Computed values

- AuCuO$_{4}$Cl$_{2}$, nanosheet: HSE06 calculated smallest valence-to-conduction band gap at the same k-point 1.831 eV
- WCoGe in P$\bar{6}$2m, #189, spins ferromagnetic: PBE volume per atom 14 Å3/atom
- Be$_{5}$S$_{4}$Se in I$\bar{4}$m2, #119: PET-OMAD-S (machine-learned potential) lowest Γ-point phonon frequency excluding acoustic modes (imaginary reported as negative) 112.2 1/cm
- In$_{2}$AlP$_{2}$As in P3m1, #156, at 1.5 GPa: PET-OMat-S (machine-learned potential) volume per atom 25 Å3/atom
- NaCl-type AgCl, +1.5% uniaxial strain along [110], other dimensions held: LDA electron effective mass 0.25 m₀ [observed: unstrained AgCl (Fm-3m): electron mass = 0.43 m_e]
- AlIn$_{3}$PAs$_{3}$ in Amm2, #38: PBE volume per atom 27 Å3/atom
- SnGe$_{2}$O$_{6}$ in C2, #5, -1% biaxial strain in the (010) plane: TPSS electron effective mass 0.41 m₀
- InAuO in P4/mmm, #123: LDA (remark: doubtful: the cell is unstable against strain in DFT) stiffness matrix element C11 117.3 GPa, stiffness matrix element C12 135.2 GPa, stiffness matrix element C13 93.63 GPa, stiffness matrix element C33 134.1 GPa, stiffness matrix element C44 -2.19 GPa
- SnGeC$_{6}$ in P$\bar{4}$2m, #111: PET-OMat-S (machine-learned potential) lowest Γ-point phonon frequency excluding acoustic modes (imaginary reported as negative) 186.8 1/cm
- LuBaPI2 in P-6m2, at 6 GPa: r²SCAN electron effective mass 1.21 m₀
- zinc-blende GaAs in F-43m, +3% biaxial strain in the (001) plane, other dimensions held: SevenNet-0 (machine-learned potential) lowest Γ-point phonon frequency excluding acoustic modes (imaginary reported as negative) 202.0 1/cm
- GaBP$_{2}$ in P$\bar{4}$m2, #115: revPBE G$_{VRH}$ 77.77 GPa, E$_{Hill}$ 185.4 GPa, stiffness matrix element C11 210.4 GPa, stiffness matrix element C12 24.01 GPa, stiffness matrix element C13 57.58 GPa
- Y$_{3}$InN$_{4}$ in Pm$\bar{3}$m, #221: PBE (remark: doubtful: it includes the strain energy of another functional's geometry) ΔH$_{f}$ -1.4 eV/atom
- BaCd$_{2}$P$_{2}$ in P$\bar{3}$m1, #164, -2.4% biaxial strain in the (0001) plane, other dimensions held: PBE (remark: doubtful) direction-averaged optical dielectric constant 11.96, n$_{avg}$ (long-wavelength limit, mean over directions) 3.458
- Ba4InNbO8 in C2/m, +3% biaxial strain in the (100) plane: PBE (remark: doubtful) electron effective mass 2.04 m₀
- defect chalcopyrite HgGa$_{2}$Se$_{4}$: PBE+D3(BJ) directionally averaged hole effective mass (harmonic mean) 0.234 m₀